Simulation summary

| compound | space group | functional | result |
|---|---|---|---|
| Na2TiSi4O11 | I4/m | r²SCAN | m_e* (DOS) 14 mₑ; effective density of states for electrons at T = 300 K 1.3e+21 per cm³; E_CB2 − E_CB1 0.00 eV; hole effective mass 44 mₑ; hole density-of-states effective mass 23 mₑ; effective DOS N_v (T = 300 K) 2.7e+21 per cm³ |
| MnRhAl2 | P4/mmm | r²SCAN | magnetic moment per atom 0.00 μB per atom |
| CaV(PO4)2 | C2/m | r²SCAN+U | 46 component of the elastic stiffness tensor in Voigt notation -16.8 GPa |
| MgNb3S6 | P6322 | r²SCAN | K_0 75 GPa |
| Bi2InO4Cl | P4/mmm | r²SCAN | zz component of the Bi electric-field-gradient tensor in its principal axis system -29.1 ×10²¹ V/m²; EFG asymmetry parameter η at the Bi site 0.00; magnitude of the Bi quadrupole coupling constant 297 MHz; position of the highest-frequency peak in the bismuth NQR spectrum 49.5 MHz; zz component of the In electric-field-gradient tensor in its principal axis system -0.71 ×10²¹ V/m²; EFG asymmetry parameter η at the In site 0.00 |
| C4H16CaCl2N8O4 | P2_1/c | r²SCAN+rVV10 | m_e* (DOS) 0.99 mₑ; effective density of states for electrons at T = 300 K 2.5e+19 per cm³; E_CB2 − E_CB1 0.13 eV; hole effective mass 7.0 mₑ; hole density-of-states effective mass 7.8 mₑ; effective DOS N_v (T = 300 K) 5.5e+20 per cm³ |
| VMn2Zn | P4/mmm | r²SCAN | (ρλ)_max (worst transport axis) 16.7 ×10⁻¹⁶ Ω m²; spin polarization P of the electric current 59 % |
| C16H14INO | P2_1 | r²SCAN+rVV10 | VB1–VB2 splitting 0.00 eV |
| ScCo2 | Fd-3m | r²SCAN | free-carrier plasma energy without interband screening 3.65 eV; lowest plasmon energy ħω_pl 9.41 eV; quasi-static Q_LSPR (−ε_1/ε_2) at 633 nm 0.33; solar absorptance of an opaque sample 37 %; visible light transmission (VLT) through a 10 nm film 21 %; mean imaginary part of the interband dielectric function from 800 to 2500 nm 47 |
| Y2NiRuZn | Imm2 | r²SCAN | free-carrier plasma energy without interband screening 3.51 eV; minimum principal-axis bare plasma energy ħω_p,min 3.14 eV; lowest plasmon energy ħω_pl 13.05 eV; solar absorptance of an opaque sample 42 %; visible light transmission (VLT) through a 10 nm film 23 %; spectral extent of optical hyperbolicity 0.00 eV |
| BiOF | Pnma | r²SCAN+rVV10 | magnitude of the O quadrupole coupling constant 2.53 MHz; position of the highest-frequency peak in the oxygen NQR spectrum 0.758 MHz; zz component of the F electric-field-gradient tensor in its principal axis system 2.30 ×10²¹ V/m²; EFG asymmetry parameter η at the F site 0.51 |
| Se | Cc | r²SCAN + spin-orbit coupling | spin splitting ΔE_VB 68 meV; linear-in-k valence-band spin-splitting parameter 0.46 eV Å; spin-orbit-induced spin splitting in the conduction band 75 meV |
| TaVRuGa | F-43m | r²SCAN | Ta 5d partial density of states at the Fermi level per eV per Ta atom 0.15; V 3d partial density of states at the Fermi level per eV per V atom 0.16; Ru 4d partial density of states at the Fermi level per eV per Ru atom 0.051; Ga 4s partial density of states at the Fermi level per eV per Ga atom 0.010; Ga 4p partial density of states at the Fermi level per eV per Ga atom 0.021 |
| Ca3MnO4 | Pmmm | HSE06 | calculated VBM–CBM gap 4.37 eV |
| KBi(SO4)2 | R32 | r²SCAN shifted to the HSE06 gap + spin-orbit coupling | long-wavelength refractive index 1.76; optical permittivity ε_opt 3.11; optical constant n at 589 nm 1.80; birefringence Δn at long wavelengths 0.043; birefringence Δn at 589 nm 0.047; reciprocal dispersive power 29 |
| Y8CTe4S3 | R-3m | r²SCAN | barycentre of the filled part of the Te 5p band referenced to the Fermi energy -3.90 eV; sulfur 3p occupation number per atom 4.6; barycentre of the filled part of the S 3p band referenced to the Fermi energy -5.49 eV |